Calculated properties

With HSE06 ΔSCF on r²SCAN geometries, we obtain for the point defect Y_Ga in ZB gallium arsenide (charge 0, atom: As with 3 Ga at 2.43 Å and 1 Y at 2.72 Å, 2.7 Å from the defect) (remark: such values missed their lab check; one k-point can split like atoms by about 0.3 eV) a core-level As 3d binding-energy shift (relative to the perfect crystal) of -0.41 eV.